Simulation summary

Within r2SCAN meta-GGA, perovskite PrMnO3 is found to have a local magnetic moment on Mn excluding 4f moments of 3.39 Bohr magnetons.